| Crystal | System | Theory | Remark | Result |
|---|---|---|---|---|
| gaseous Ni(OH) | name: hydroxonickel | ωB97X-D3(BJ) | - | Ni-O distance 1.765 Å |
| gaseous Ni(OH)⁻ | triplet, anion of: hydroxonickel | ωB97X-D3(BJ) | a ground state's spin is unsure | Ni-O distance 1.854 Å |
| gaseous Ni(O)H⁻ | triplet, anion of: hydridooxonickel | ωB97X-D3(BJ) | - | Ni-O distance 1.656 Å; Ni-H distance 1.626 Å; H-Ni-O angle 180 degrees |
| gaseous NiOCl⁻ | triplet, anion of: chlorooxonickel | ωB97X-D3(BJ) | - | Ni-O distance 1.644 Å; Ni-Cl distance 2.171 Å; Cl-Ni-O angle 180 degrees |
| product complex of the gas-phase protolysis Ni(acac)2 + HCl → Ni(acac)Cl + Hacac | triplet; Hacac: acetylacetone (enol), acac: acetylacetonate | ωB97X-D3(BJ) | - | Ni-O distance (bond that the reaction breaks) 2.03 Å; Ni-O Mayer bond order (bond that the reaction breaks) 0.31; H-Cl distance (bond that the reaction breaks) 4.70 Å; H-Cl Mayer bond order (bond that the reaction breaks) 0.00; Ni-Cl distance (bond that the reaction forms) 2.19 Å; Ni-Cl Mayer bond order (bond that the reaction forms) 0.86 |
| gaseous NiOF⁺ | quintet, cation of: fluorooxonickel | ωB97X-D3(BJ) | a ground state's spin is unsure | Ni-O distance 1.857 Å; Ni-F distance 1.681 Å; F-Ni-O angle 147 degrees |
| gaseous Ni(O)H | name: hydridooxonickel | ωB97X-D3(BJ) | a ground state's spin is unsure | Ni-O distance 1.703 Å; Ni-H distance 1.543 Å; H-Ni-O angle 155 degrees |
| gaseous Ni(acac)2⁻ | doublet, anion of: bis(acetylacetonato)nickel | ωB97X-D3(BJ) | - | Ni-O distance (center to ligand) 2.036 Å; smallest O-Ni-O angle 90 degrees; largest O-Ni-O angle 180 degrees |
| gaseous NiOBr⁺ | triplet, rearranged, cation of: bromooxonickel | ωB97X-D3(BJ) | - | Ni-O distance 1.790 Å; Ni-Br distance 3.104 Å; Br-Ni-O angle 28 degrees |